First-principles data

r2SCAN ΔSCF on r2SCAN+rVV10 geometries gives a Cl atom (in a molecule with no bond to the surface; bonded to Si; one of 3 alike) of intact adsorbed Si(nPr)Cl3 on clean Cu(111) surface (adsorption density 1.14 nm⁻²) (remark: its lab check passed, but had no case like this; at best metastable, as a reacted form is lower) a BE(Cl 2p3/2) relative to the Fermi edge with single-line experimental calibration of 200.27 eV.

PBEsol on HSE06 geometries gives a nearest-neighbor Si(N)–Ti(Si) pair in beta-N₄Si₃ (charge +2, spin 3/2, on the N site with 3 Si at a mean 1.74 Å, about Cs symmetry, nucleus: Si with 3 N at 1.73 to 1.76 Å, 2.56 Å from the atom with the most spin, mean of 2 alike) (remark: the ground state is unsure; the isotropic part lacks core polarization) an isotropic hyperfine constant a(²⁹Si) of -53.3 MHz and a ²⁹Si dipolar hyperfine coupling T (A∥ = a_iso + 2T) of -5.10 MHz.

r2SCAN ΔSCF on r2SCAN+rVV10 geometries predicts that a surface Al atom (bonded to F and 3 N; 1.7 Å below the adsorbate-free surface's top heavy atom) beside intact adsorbed EtSH on AlN(0001), with three F for every four top Al atoms (coverage 1.00 per nm²) (remark: its lab check passed, but had no case like this; the slab has an unscreened polarization field; the slab's own field lowers the top's lines by roughly 0.55 eV against the substrate's; its calibration, in a metal, may not carry over; a bond of the surface opens) has an E_B(Al 2p3/2) (adsorbate-free surface E_vac = 0, calibrated to one experimental line) of 79.63 eV.

DFT (PBEsol) gives the band of the rock of CH3 bonded to Si (the highest in wavenumber of 3 such; 3 modes per cell) at the reacting site before the step O-SiMe3* + Sn(NMe2)4 → O-Sn(NMe2)3* + SiMe3(NMe2) (earlier: SiMe3(NMe2) binds at O-H and loses NMe2 as HNMe2) on α-cristobalite SiO2(101) with 4.9 single silanols per nm² (1.6 nm² cell) (remark: not checked against measurements; rough, from few k-points) an in-plane IR intensity per cell (x + y) of 410 km/mol.

DFT (r2SCAN) predicts that the Au(Zr) defect in Zr (space group P6₃/mmc) has an Au site moment, m(Au) of 0 Bohr magnetons, a defect relaxation volume of -9.9 Å3 and a shortest Au-Zr interatomic distance of 3.13 angstrom.

r2SCAN+rVV10 predicts that vacancy-compensated Al-doped Pca2₁ ZrO₂ (Al on 6.25% of cation sites, vacancies on 1.56% of O sites) with the dopants filling adjacent cation planes normal to b in turn (Zr₃₀Al₂O₆₃ cell at zero stress, coherent polarization reversal along the Pbcm pathway, O ions moving across the cation planes) has a saddle-point volume per cation site of 33.03 Å3 and a calculated E_g (at the transition state) of 3.74 eV.

HSE06 on r2SCAN+rVV10 geometries gives Be/Ge co-substituted GaN in the layered hexagonal phase, kept flat, with cation-site fractions of 16.7% and 16.7%, respectively (zero external stress, random alloy modelled by one Ga₃₂Be₈Ge₈N₄₈ SQS) (remark: this method missed its lab check) a calculated E_g (counting any defect levels) of 2.21 eV.

binary-encounter-Bethe (BEB) theory on G0W0 levels//ωB97X-D3(BJ) predicts that gaseous Co(CO)(NO)(SMe2) (name: carbonyl(dimethyl sulfide)(nitrosyl)cobalt) (remark: not checked against measurements; spin-contaminated) has a total electron-impact ionization cross section at the peak of 20.5 Å² and an electron energy at the peak of the ionisation cross section of 87 eV.